Calculations on Sr2Sb2O2Se3 (C2/m) with r2SCAN yield a formation energy of -1.68 eV/atom.
Calculations on Nd2(C2O4)3·6H2O (P-1) with r²SCAN+rVV10 yield a formation energy of -1.54 eV/atom.
With r²SCAN+rVV10, we obtain for RbLiNpCl6 (P-31c) a formation energy of -2.23 eV/atom.
With r²SCAN+U, we obtain for Ba2YNi3O7 (Pmmm) a formation energy of -2.21 eV/atom.
Calculations on YNi3Zn2 (Cmmm) with r2SCAN yield a formation energy of -0.39 eV/atom.
With r²SCAN+rVV10, we obtain for NdSb (P4/mmm) a formation energy of -1.12 eV/atom. Experimentally, NdSb (NaCl type, Fm-3m) has a formation enthalpy of -58.8 kcal/mol, or -1.27 eV/atom.
Calculations on SrCrO4 (I4_1/amd) with r2SCAN yield a formation energy of -2.54 eV/atom. In experiments on SrCrO4 (monoclinic, P21/c), the formation enthalpy is -1435 kJ/mol.
With r2SCAN, we obtain for Cs2In7Bi (P-4m2) a formation energy of -0.25 eV/atom.